Al2Cu (I41/amd) was studied in PET-OMAD-S (machine-learned potential), where its E − E(I4/mcm) equals 69.13 meV per atom.

L21 Au2InMn was studied in HSE06 hybrid DFT, where its calculated energy gap equals 0.00 eV.

CaCu4In (#216) (under 6 GPa) was studied in HSE06 hybrid DFT, where its calculated energy gap equals 0.00 eV.

Within PBEsol+DMFT, CoInMgZr (#131) is found to have a largest local d moment surviving at long times in the paramagnet of 0.350 μ_B, a largest equal-time local magnetic moment of any d shell of 1.519 μ_B and a quasiparticle mass renormalisation of 1.360.